Calculated properties

N on O's site next to interstitial Cu in alpha-Al2O3 (R-3c) (charge +3, spin 3/2, about C1 symmetry, nucleus: O with 4 Al at 1.85 to 1.98 Å, 2.58 Å from the atom with the most spin) was studied in DD-PBE0 on HSE06 geometries, where its ¹⁷O Fermi contact term equals -5.36 MHz, its ¹⁷O dipolar hyperfine coupling T (A∥ = a_iso + 2T) equals -3.51 MHz, its C_Q(¹⁷O) equals 2.68 MHz and its Voronoi spin population of the atom equals 0.055 electrons. C on O's site next to S on O's site in monoclinic HfO2 (P21/c) (charge -1, spin 1/2, on the O site with 4 Hf at a mean 2.20 Å and the O site with 3 Hf at a mean 2.08 Å, about C1 symmetry, nucleus: O with 4 Hf at 2.12 to 2.31 Å, 2.76 Å from the atom with the most spin) was studied in DD-PBE0 on HSE06 geometries (remark: this charge is never the stable one), where its ¹⁷O Fermi contact term equals -4.87 MHz, its ¹⁷O dipolar hyperfine coupling T (A∥ = a_iso + 2T) equals -1.96 MHz, its C_Q(¹⁷O) equals -0.87 MHz and its Voronoi spin population of the atom equals 0.011 electrons.